DFT results

## CeRhSb (Pnma), 121Sb Mössbauer spectrum
r2SCAN results
Sb Mössbauer isomer shift with respect to InSb: 1.76 mm/s
Sb quadrupole coupling constant: -3.14 mm/s
Vzz(Sb): 7.16 ×10²¹ V/m²
EFG asymmetry parameter η at the Sb site: 0.02

## FeHfSbO6 (P42nm), 121Sb Mössbauer spectrum
r2SCAN results
Sb Mössbauer isomer shift with respect to InSb: 8.28 mm/s
Sb quadrupole coupling constant: 1.86 mm/s
Vzz(Sb): -4.23 ×10²¹ V/m²
EFG asymmetry parameter η at the Sb site: 0.01

## La3SbAsN (P21/m), 121Sb Mössbauer spectrum
r2SCAN+rVV10 results
Sb Mössbauer isomer shift with respect to InSb: 1.04 mm/s
Sb quadrupole coupling constant: -4.93 mm/s
Vzz(Sb): 11.2 ×10²¹ V/m²
EFG asymmetry parameter η at the Sb site: 0.15

## CrCuO6Sb (P4_2nm), 121Sb Mössbauer spectrum
r2SCAN results
Sb Mössbauer isomer shift with respect to InSb: 7.96 mm/s
Sb quadrupole coupling constant: -2.17 mm/s
Vzz(Sb): 4.94 ×10²¹ V/m²
EFG asymmetry parameter η at the Sb site: 0.09

## Au4Ge3La2Sb (P-4m2), 121Sb Mössbauer spectrum
r2SCAN results
Sb Mössbauer isomer shift with respect to InSb: -1.08 mm/s
Sb quadrupole coupling constant: 6.18 mm/s
Vzz(Sb): -14.1 ×10²¹ V/m²
EFG asymmetry parameter η at the Sb site: 0.00

## As4SbY5 (I4/m), 121Sb Mössbauer spectrum
r2SCAN+rVV10 results
Sb Mössbauer isomer shift with respect to InSb: 1.42 mm/s
Sb quadrupole coupling constant: 1.25 mm/s
Vzz(Sb): -2.85 ×10²¹ V/m²
EFG asymmetry parameter η at the Sb site: 0.00

## FeSi-type SbZr, 121Sb Mössbauer spectrum
r2SCAN results
Sb Mössbauer isomer shift with respect to InSb: 0.97 mm/s
Sb quadrupole coupling constant: 2.24 mm/s
Vzz(Sb): -5.12 ×10²¹ V/m²
EFG asymmetry parameter η at the Sb site: 0.00

## NiO2Sb (R-3m), 121Sb Mössbauer spectrum
r2SCAN results
Sb Mössbauer isomer shift with respect to InSb: -1.60 mm/s
EFG asymmetry parameter η at the Sb site: 0.00